DFT results

We ran RPBE on a Fe12GeSi8Te3(001) slab in P4mm, No. 99 (slab: large) and found that its RPBE E_ad(HCOO) is -0.70 eV.
When the (11-2) surface of Ba2Pd3PtTl2In2 in Pm is calculated with RPBE, the RPBE E_ad(HCOO) is -1.63 eV.